{"formula": "cubic silver oxide (111) surface", "sg": "Pn-3m, #224", "case": "8.2 Å film", "xc": "r2SCAN", "remark": "doubtful: it includes the strain energy of another functional's geometry", "surface energy σ [J/m²]": 0.64}
{"formula": "double perovskite Ba2ZnMoO6 (110) surface", "case": "5.8 Å film", "xc": "PET-OMat-S (machine-learned potential)", "surface energy σ [J/m²]": 0.64}
{"formula": "tetragonal BiCuSeO (100) surface", "sg": "P4/nmm, #129", "case": "7.9 Å film", "xc": "MACE-MPA-0+D3(BJ) (machine-learned potential)", "surface energy σ [J/m²]": 0.76}
{"formula": "orthorhombic TiTaGe2Si2 (110) surface", "sg": "F222, #22", "case": "6.3 Å film", "xc": "r2SCAN", "remark": "doubtful: it includes the strain energy of another functional's geometry", "surface energy σ [J/m²]": 1.70}
{"formula": "monoclinic Rh-Co-Ni-Al compound Rh2CoNi2Al5 (100) surface", "sg": "C2/m, #12", "case": "11.7 Å film", "xc": "PBEsol", "surface energy σ [J/m²]": 2.03}
{"formula": "MnP-type platinum monogermanide (001) surface", "sg": "Pnma, #62", "case": "12.2 Å film", "xc": "PET-OMAD-S (machine-learned potential)", "surface energy σ [J/m²]": 1.29}
{"formula": "orthorhombic chromium boride Cr3B4 (100) surface", "sg": "Immm, #71", "case": "7.3 Å film", "xc": "PBE", "remark": "doubtful", "surface energy σ [J/m²]": 3.61}
{"formula": "orthorhombic InAl2PAs2 (100) surface", "sg": "Imm2, #44", "case": "8.2 Å film", "xc": "PBE+D3", "remark": "doubtful: it includes the strain energy of another functional's geometry", "surface energy σ [J/m²]": 0.81}
{"formula": "cubic potassium (001) surface", "sg": "Im-3m, #229", "case": "15.6 Å film", "xc": "LDA", "remark": "doubtful: it includes the strain energy of another functional's geometry", "surface energy σ [J/m²]": 0.14, "observed": "K (bcc, Im-3m): mean surface energy 0.149 J/m²"}
{"formula": "zinc-blende gallium arsenide (110) surface", "sg": "F-43m, #216", "case": "8.0 Å film", "xc": "PBE+D3(BJ)", "surface energy σ [J/m²]": 0.81, "observed": "surface energy 0.73 J/m² (single crystal, (110) face, indentation bend fracture)"}
{"formula": "Hf2VCN2", "sg": "Imm2", "case": "(010) surface, 8.9 Å film", "xc": "PET-OMat-S (machine-learned potential)", "remark": "not the ground state", "surface energy σ [J/m²]": 1.17}
{"formula": "zinc-blende titanium carbide (110) surface", "case": "11.6 Å film", "xc": "PET-OMAD-S (machine-learned potential)", "surface energy σ [J/m²]": 1.95, "observed": "TiC (Fm-3m): mean surface energy 1.19 J/m² (face)"}